Calculated properties

Calculations on a neutral O vacancy in MgLa2VO6 (R-3) (30-atom cell) with r²SCAN yield a net μ<sub>spin</sub> per cell of 5 μ_B and a largest atomic spin magnetic moment of 1.441 μ_B.
With LDA, we obtain for AlGa4NP4 (P1) (remark: doubtful: it includes the strain energy of another functional's geometry) an excess enthalpy over a mechanical mixture of I-4 Al<sub>5</sub>NP<sub>4</sub> and I-4 Ga<sub>5</sub>NP<sub>4</sub> of -7.803 meV per atom.
With PBEsol, we obtain for the (010) surface of Cd<sub>3</sub>ZnS<sub>3</sub>Se (Cm, no. 8) (4.1 Å thick layer) a valence band maximum below the vacuum level of 6.11 eV.
Calculations on ScRhPtZn (F-43m, no. 216) with LDA (remark: doubtful) yield a density of states N(E) averaged over approximately E<sub>F</sub> ± 0.4 eV of 0.398 states/eV per atom.
Calculations on Mg<sub>4</sub>ZnSSe<sub>4</sub> (P1, no. 1) with PBEsol yield a ΔE<sub>f</sub> of -1.13 eV atom⁻¹.
With PBEsol, we obtain for Fe<sub>4</sub>RhPd<sub>4</sub> (I4/mmm, no. 139) a magnetization M of 1.48 μB/atom.
With LDA+U+SOC, we obtain for gallium replacing niobium in ferroelectric lithium niobate (on 1 of 8 sublattice sites) a net μ<sub>spin</sub> per cell of 1.999 μ_B, a largest atomic spin magnetic moment of 0.447 μ_B and a maximum absolute site-resolved orbital moment m<sub>orb</sub> of 0.004 μ_B.
Calculations on the (010) surface of Bi<sub>3</sub>SbTe<sub>2</sub> (C2/c, no. 15) (20.9 Å thick layer) with PBEsol yield a density of states N(E) averaged over approximately E<sub>F</sub> ± 0.2 eV of 0.539 states/eV per atom.
Calculations on the (100) surface of TaPd<sub>2</sub>Cu (I4/mmm, no. 139) (3.8 Å thick layer) with HSE06 yield a density of states N(E) averaged over approximately E<sub>F</sub> ± 0.2 eV of 0.955 states/eV per atom.
With PBEsol, we obtain for fluorine replacing oxygen (site 2 of 6) in SrLa<sub>3</sub>Ti<sub>4</sub>O<sub>12</sub> (Pmm2, no. 25) (on 1 of 24 sublattice sites) a substitutional energy of 1.04 eV.
With PBEsol, we obtain for tantalum replacing plutonium in PuNiGa (P31m, no. 157) (on 1 of 9 sublattice sites) (remark: not the ground state) a substitutional energy of 0.90 eV.
Measurements on V2CGe (P63/mmc) find a band gap of 0 eV (MAX phase, a metal, no gap). Calculations on V<sub>2</sub>CGe MAX phase with HSE06 yield a calculated band gap of 0.00 eV.
With r²SCAN, we obtain for a neutral Mg vacancy in Mg3Y3IrPt2 (P31m) (27-atom cell, from the pure elements) a formation energy of 1.69 eV.
With r2SCAN+rVV10, we obtain for the (100) surface of YZnNiGe<sub>2</sub> (I-4m2, no. 119) (8.0 Å thick layer) a workfunction of 4.17 eV.
With HISS, we obtain for Rh<sub>2</sub>NiAl<sub>3</sub> (P2/m, no. 10) a calculated band gap of 0.00 eV.
Calculations on Zr substituting for Ta in NaBa3TaO6 (R-3c) (1 in 4) with r²SCAN yield a net μ<sub>spin</sub> per cell of 1 μ_B and a largest atomic spin magnetic moment of 0.087 μ_B.